DFT results

RbYF$_4$ (space group Cmcm, #63) was studied in r²SCAN with spin–orbit coupling, where its valence-band spin splitting Δ$_v$ equals 0.00 meV, its valence-band spin-splitting constant equals 0.00 eV Å, its conduction band spin-splitting energy equals 0.00 meV and its spin-splitting parameter α of the conduction band equals 0.00 eV Å.

Within r2SCAN, VFeCoGe (space group F$\bar{4}$3m, #216) is found to have a density of states at the Fermi level of 0.30 per eV per atom.

BaIr$_2$Cu (space group R3m, #160) was studied in r2SCAN, where its d ln M/d ln V equals 1.67 and its inverse volume compressibility equals 87.2 GPa.

Within r²SCAN+rVV10, C$_{11}$H$_7$Cl$_3$N$_2$O (space group P$\bar{1}$, #2) is found to have an energy separation ΔE to the next valence band of 0.02 eV.

Within r²SCAN+rVV10, C$_{10}$H$_{21}$Cl$_2$N$_3$OPt (space group P$\bar{1}$, #2) is found to have a calculated electronic band gap of 3.70 eV.

YPSe$_2$S$_2$ (space group P$\bar{1}$, #2) was studied in r²SCAN+rVV10 shifted to the HSE06 gap, where its n(589 nm) at 40° from the b axis equals 2.52, its n at 589 nm along the indicatrix axis 42° from the crystallographic c axis equals 2.56 and its 589 nm refractive index along an indicatrix axis inclined at 20° to a equals 2.70.

Within r²SCAN+rVV10, TlPuBr$_6$ (space group R$\bar{3}$, #148) is found to have a shortest Pu–Br distance of 2.68 Å and a shortest Tl–Br distance of 3.59 Å.

Ce2Ta2O7Cl2 (space group C2/m) was studied in r²SCAN+U, where its conduction-band effective mass equals 2.80 m₀.

Fe4CoGa2 (space group R-3m) was studied in r2SCAN, where its ε$_1$ at 633 nm equals -3.7 and its imaginary part of the relative permittivity at 633 nm equals 18.

Within r²SCAN+U, CsYPuI$_6$ (space group P312, #149) is found to have a V/N of 54.0 Å^3/atom.

The 121Sb Mössbauer effect in antimony pentoxide (Sb$_2$O$_5$) (space group Pbam, #55) was studied in r2SCAN, where its Sb isomer shift relative to InSb equals 9.11 mm/s, its Sb quadrupole interaction eQV_zz equals 5.54 mm/s, its electric field gradient (EFG) V$_{zz}$ at antimony nuclei equals -12.6 ×10²¹ V/m² and its asymmetry parameter η of the Sb EFG tensor equals 0.58.

Rb$_2$N$_2$Cl (space group C2/m, #12) was studied in r²SCAN+rVV10 shifted to the HSE06 gap, where its 589 nm refractive index along an indicatrix axis inclined at 39° to a equals 0.59, its n(589 nm, E ⊥ ab) equals 1.59 and its n(589 nm) at 39° from the b axis equals 4.71.

Within r2SCAN, TmNiAl2 (space group Cmcm) (remark: 4f levels left out) is found to have a calculated electronic band gap of 0.00 eV.

Zr$_3$SiO (space group Cmcm, #63) was studied in r2SCAN, where its C$_{11}$ equals 250 GPa, its C$_{12}$ equals 119 GPa, its C$_{13}$ equals 113 GPa, its C$_{22}$ equals 224 GPa, its C$_{23}$ equals 103 GPa and its C$_{33}$ equals 331 GPa.

RbGdCuTe3 (space group Cmcm) was studied in r²SCAN+rVV10, where its saturation magnetization equals 0.40 T and its DOS spin polarization at E$_F$ equals 20 %.

Within r2SCAN, MgHf$_5$Rh$_6$ (space group Immm, #71) is found to have a density of states at the Fermi level of 0.59 per eV per atom.

Within r2SCAN, Sr$_3$Al$_2$Ge$_2$ (space group Immm, #71) is found to have a density of states at the Fermi level of 0.27 per eV per atom.

Mg$_2$CuAu$_4$Sn (space group R$\bar{3}$m, #166) was studied in r2SCAN, where its ε$_1$ at 633 nm equals -18 and its imaginary part of the relative permittivity at 633 nm equals 23.

Within r2SCAN, Sc$_4$CoBi (space group C2/c, #15) is found to have a density of states at the Fermi energy including spin-orbit interaction of 0.49 per eV per atom.

Sc$_2$NiRu (space group P4/mmm, #123) was studied in r2SCAN, where its E$_f$ equals -0.57 eV atom⁻¹.

Within r2SCAN, CaYAuSi3 (space group Fmmm) is found to have a 4d orbital population per Y atom (occupied states) of 2.2, an occupied Y 4d band center relative to the Fermi level of -2.68 eV, a 5d orbital population per Au atom (occupied states) of 9.6, an occupied Au 5d band center relative to the Fermi level of -5.98 eV, a 3p orbital population per Si atom (occupied states) of 3.2 and an occupied Si 3p band center relative to the Fermi level of -3.81 eV.

MnAsSe (space group P2$_1$/c, #14) was studied in r2SCAN, where its E$_f$ equals -0.45 eV atom⁻¹.

Within r2SCAN, YMn4S8 (space group R-3m) is found to have a shortest Mn–S distance of 2.40 Å and a shortest Y–S distance of 2.70 Å.

Within HSE06, Ba$_3$ZnSb$_2$O$_9$ (space group P$\bar{3}$m1, #164) is found to have a calculated E$_g$^dir of 2.04 eV, a calculated SOC-corrected band gap of 1.92 eV and a calculated E$_g$^dir (with SOC) of 2.00 eV.

Within r²SCAN+U, ZnFeAlO$_4$ (space group Imma, #74) is found to have a magnetization M of 0.00 μB/atom.

CaRuO3 (space group R-3c) was studied in r2SCAN, where its ε$_2$^inter(3 eV) equals 6.4 and its ε$_2$^inter(5 eV) equals 3.5.

VNi$_2$P$_2$ (space group P$\bar{3}$m1, #164) was studied in r2SCAN, where its σ$_{abs}$/V for a small spherical nanoparticle in water at λ = 400–700 nm equals 16 μm²/μm³ and its σ$_{abs}$/V for a small spherical nanoparticle in water at λ = 700–1350 nm equals 5.8 μm²/μm³.

Within r2SCAN, Sr$_2$Cu$_5$Zn$_5$ (space group Pmmm, #47) is found to have a shortest Cu–Zn distance of 2.53 Å, a minimum Zn–Zn interatomic distance of 2.60 Å and a shortest Sr–Zn distance of 3.05 Å.

Within r²SCAN+U, CuMn$_2$(PO$_4$)$_3$ (space group P$\bar{1}$, #2) is found to have a K$_0$ of 83 GPa.

Ti3NbSn2C2 (space group P3m1) was studied in r2SCAN, where its ρλ along the worst axis equals 35.5 ×10⁻¹⁶ Ω m².

Lu4Al2O9 (space group P21/c) was studied in r2SCAN, where its energy separation ΔE to the next valence band equals 0.00 eV.

Tl$_3$AgI$_5$ (space group P$\bar{6}$2c, #190) was studied in r²SCAN+rVV10 shifted to the HSE06 gap, where its n$_o$(589 nm) equals 2.65 and its refractive index at 589 nm for light polarized along c equals 2.42.